formula & symmetry & case & theory & remark & result \\
\hline
(100)-oriented CuZn3Ga surface & #63 & slab thickness = 8.6 Å & MS1 & doubtful & density of states within about 0.2 eV of the Fermi level 0.322 states/eV per atom \\
(010)-oriented Ge2Bi2Se5 surface & #8 & slab thickness = 5.7 Å & TM & - & electron affinity 3.43 eV \\
(100)-oriented La2Rh2Bi surface & #127 & slab thickness = 11.5 Å & WC & - & computed band gap 0.00 eV \\
GeSiCSn & #6 & neutral tin vacancy (V_Sn) (site 2 of 2), 32-site supercell & r2SCAN+SOC & - & density of states within about 0.4 eV of the Fermi level 0.220 states/eV per atom \\
(11-20)-oriented TaCrB4 surface & #191 & slab thickness = 9.2 Å & TM & doubtful & work function 4.99 eV \\
Pt5PdCu6 & P2/m & (001) surface, 6.5 Å film & HSE12s & - & computed band gap 0.00 eV \\
ordered Ta0.5Nb0.5CuAl & #38 & neutral copper-on-aluminum antisite (Cu_Al) (next to 2 Al, 4 Cu, 3 Nb and 3 Ta), 36-site supercell & HSEsol & - & density of states within about 0.4 eV of the Fermi level 0.504 states/eV per atom \\
(100)-oriented FePd6Zn5 surface & #12 & slab thickness = 13.0 Å & BEEF-vdW & - & magnetic moment 0.29 μB per atom \\